1. TlAlSe2 [I4/mcm, no. 140], +2.25% (100) biaxial strain, out-of-plane dimension fixed: mBJ theoretical E_gap 1.17 eV